Calculated properties

hybrid DFT (HSE06) run on GeSi3 in P-4m2, point defect Ca_Ge, ordered alloy (remark: this charge state isn't settled) finished: r_min(Ca–Si), charge state q = +1 = 2.83 angstrom, Ca dopant offset from the lattice site at q = +1 = 1.02 angstrom, r_min(Ca–Si), charge state q = 0 = 2.84 angstrom, Ca dopant offset from the lattice site at q = 0 = 1.06 angstrom, r_min(Ca–Si), charge state q = -1 = 2.83 angstrom, Ca dopant offset from the lattice site at q = -1 = 1.01 angstrom
DFT (r2SCAN) run on 3C-carborundum, point defect Ca_C finished: r_min(Ca–Si), charge state q = +4 = 2.43 angstrom, Ca dopant offset from the lattice site at q = +4 = 0.91 angstrom, r_min(Ca–Si), charge state q = +3 = 2.44 angstrom, Ca dopant offset from the lattice site at q = +3 = 0.96 angstrom, r_min(Ca–Si), charge state q = +2 = 2.45 angstrom, Ca dopant offset from the lattice site at q = +2 = 0.98 angstrom